Relaxed structures from a DFT study of the reaction Te (adatom) + Si (top layer) → Te (top layer) + Si (adatom) (incorporation of an adatom) on clean Si(001)-2×1, strained by −3.0% in its plane

They can include metastable forms and reference structures, such as a clean host or a free molecule. Learned potentials proposed many of the starting structures, and made any amorphous part.

A slab (H32Si112Te), relaxed in r2SCAN+rVV10 with the first 64 atoms held:
145
Lattice="14.9135 0 0 0 14.9135 0 0 0 25" pbc="T T F"
H 1.864 0.753 6
H 5.593 0.753 6
H 9.321 0.753 6
H 13.049 0.753 6
H 1.864 2.975 6
H 5.593 2.975 6
H 9.321 2.975 6
H 13.049 2.975 6
H 1.864 4.482 6
H 5.593 4.482 6
H 9.321 4.482 6
H 13.049 4.482 6
H 1.864 6.704 6
H 5.593 6.704 6
H 9.321 6.704 6
H 13.049 6.704 6
H 1.864 8.21 6
H 5.593 8.21 6
H 9.321 8.21 6
H 13.049 8.21 6
H 1.864 10.432 6
H 5.593 10.432 6
H 9.321 10.432 6
H 13.049 10.432 6
H 1.864 11.938 6
H 5.593 11.938 6
H 9.321 11.938 6
H 13.049 11.938 6
H 1.864 14.16 6
H 5.593 14.16 6
H 9.321 14.16 6
H 13.049 14.16 6
Si 1.864 1.864 6.993
Si 5.593 1.864 6.993
Si 9.321 1.864 6.993
Si 13.049 1.864 6.993
Si 1.864 5.593 6.993
Si 5.593 5.593 6.993
Si 9.321 5.593 6.993
Si 13.049 5.593 6.993
Si 1.864 9.321 6.993
Si 5.593 9.321 6.993
Si 9.321 9.321 6.993
Si 13.049 9.321 6.993
Si 1.864 13.049 6.993
Si 5.593 13.049 6.993
Si 9.321 13.049 6.993
Si 13.049 13.049 6.993
Si 0 1.864 8.38
Si 3.728 1.864 8.38
Si 7.457 1.864 8.38
Si 11.185 1.864 8.38
Si 0 5.593 8.38
Si 3.728 5.593 8.38
Si 7.457 5.593 8.38
Si 11.185 5.593 8.38
Si 0 9.321 8.38
Si 3.728 9.321 8.38
Si 7.457 9.321 8.38
Si 11.185 9.321 8.38
Si 0 13.049 8.38
Si 3.728 13.049 8.38
Si 7.457 13.049 8.38
Si 11.185 13.049 8.38
Si 3.737 0.012 9.747
Si 3.771 11.175 9.746
Si 11.21 0 9.76
Si 3.78 3.727 9.769
Si 7.423 3.729 9.771
Si 11.208 3.722 9.786
Si 14.884 3.73 9.762
Si 3.765 7.461 9.782
Si 7.406 7.458 9.774
Si 11.208 7.462 9.772
Si 14.86 7.456 9.766
Si 7.469 11.191 9.78
Si 11.246 11.185 9.778
Si 14.899 11.18 9.765
Si 7.415 14.912 9.767
Si 14.866 14.91 9.759
Si 1.848 0.001 11.063
Si 1.874 3.732 11.061
Si 9.304 3.74 11.111
Si 1.848 7.464 11.065
Si 9.302 7.499 11.078
Si 1.891 11.182 11.065
Si 9.369 11.189 11.123
Si 9.318 14.908 11.076
Si 5.555 0.045 11.198
Si 13.06 3.734 11.232
Si 13.034 7.451 11.241
Si 13.088 11.148 11.242
Si 5.601 11.157 11.187
Si 13.036 14.891 11.221
Si 5.606 3.731 11.252
Si 5.592 7.474 11.275
Si 1.852 1.868 12.423
Si 1.858 5.596 12.422
Si 9.322 5.637 12.438
Si 1.868 9.325 12.44
Si 1.899 13.051 12.422
Si 9.224 1.842 12.451
Si 9.365 9.329 12.487
Si 5.516 13.055 12.52
Si 9.427 13.081 12.494
Si 13.092 1.851 12.623
Si 13.102 13.025 12.641
Si 5.58 1.865 12.692
Si 5.581 5.596 12.69
Si 13.031 5.582 12.672
Si 13.023 9.294 12.693
Si 5.607 9.354 12.706
Si 7.465 13.034 13.744
Si 11.128 1.816 13.879
Si 7.569 5.463 13.935
Si 0.086 1.715 13.984
Si 3.623 1.998 13.973
Si 3.625 5.48 13.98
Si 0.075 5.695 13.963
Si 11.083 5.695 13.987
Si 0.074 9.181 13.98
Si 11.087 9.246 14.024
Si 3.647 9.456 13.994
Si 7.59 9.513 13.988
Si 11.242 12.776 14.038
Si 3.684 12.938 13.976
Si 0.123 13.136 13.953
Si 7.5 1.857 14.051
Si 0.969 3.712 14.715
Si 10.116 3.718 14.709
Si 2.736 7.47 14.725
Si 1.007 11.15 14.713
Si 10.311 14.743 14.67
Si 2.755 14.912 14.706
Si 8.417 11.346 15.243
Si 8.044 14.796 15.26
Si 3.169 3.734 15.518
Si 7.928 3.705 15.468
Si 0.529 7.436 15.506
Te 8.028 7.47 15.518
Si 10.785 11.051 15.519
Si 3.215 11.205 15.52
Si 0.549 14.873 15.508
Si 10.795 7.449 15.56
Si 6.866 12.901 16.055
